Computed values

formula & case & functional & remark & removal energy of the most easily removed site found, with surface species providing any ligands [eV] \\
\hline
initially bare (101̄0)-oriented GaN after a surface uptake of 3.0 × 10¹⁴ HBr/cm² & removal of one surface atom as NH3(g), 0.99 nm² slab cell & RPBE//r2SCAN+rVV10 & not checked against measurements; an upper bound & 4.43 \\